First-principles data

## tetragonal Nb2Se5 [I4/mmm], at 3 gigapascals
RPBE results
density of states within about 0.2 eV of the Fermi energy: 0.505 states/eV per atom

## cubic Nb4C3N [Pm-3m]
r²SCAN results
remark: doubtful
density of states within about 0.2 eV of the Fermi energy: 0.378 states/eV per atom

## Y2Ni3PCl [R3m], -2% uniaxial strain along [0001]
PBE results
density of states within about 0.2 eV of the Fermi energy: 0.513 states/eV per atom
strain energy: 0.784 meV per atom
axial stress under uniaxial loading (tensile positive): -0.654 GPa

## NiCoSi4 [P4/mmm]
BLYP results
density of states within about 0.2 eV of the Fermi energy: 0.185 states/eV per atom

## TaMo3N4 [P-3m1]
LAK results
density of states within about 0.2 eV of the Fermi energy: 0.355 states/eV per atom

## tetragonal Ir2LaSi2 [P4/nmm], +1% [001] uniaxial strain
PBEsol results
remark: doubtful
density of states within about 0.2 eV of the Fermi energy: 0.608 states/eV per atom

## LaHg2 [P6/mmm], -3% biaxial strain in the (0001) plane
r2SCAN+SOC results
density of states within about 0.2 eV of the Fermi energy: 0.707 states/eV per atom
average Fermi velocity: 4.449 10⁵ m/s

## hexagonal WTaO4 [P-6m2]
PBE results
density of states within about 0.2 eV of the Fermi energy: 0.489 states/eV per atom

## TiZrN2 [P-6m2]
revTPSS results
density of states within about 0.2 eV of the Fermi energy: 0.258 states/eV per atom
average Fermi velocity: 5.540 10⁵ m/s

## rhombohedral TiHf2Se6 [R-3], +2.4% [11-20] uniaxial strain
PBE+D3(BJ) results
remark: doubtful
density of states within about 0.2 eV of the Fermi energy: 0.125 states/eV per atom

## δ-YH2 [Fm-3m]
TPSS results
density of states within about 0.2 eV of the Fermi energy: 0.223 states/eV per atom
average Fermi velocity: 6.505 10⁵ m/s

## YCr2B6 [Immm]
r²SCAN results
density of states within about 0.2 eV of the Fermi energy: 0.413 states/eV per atom

## tetragonal NbTaSe5 [I4mm]
PBE results
density of states within about 0.2 eV of the Fermi energy: 0.538 states/eV per atom

## tetragonal AlCuRu [I4mm]
LAK results
density of states within about 0.2 eV of the Fermi energy: 0.958 states/eV per atom
average Fermi velocity: 3.010 10⁵ m/s

## HfTi3 [P4/mmm], +2.25% shear strain between [110] and [001]
PBE results
density of states within about 0.2 eV of the Fermi energy: 1.790 states/eV per atom
strain energy: 1.768 meV per atom
tangential stress: 1.322 GPa

## Co3Pt2Ni3 [Pm]
PBE results
density of states within about 0.2 eV of the Fermi energy: 1.108 states/eV per atom
near-E_F spin polarization: -70.60 %
max. atomic spin moment m_s: 1.880 μ_B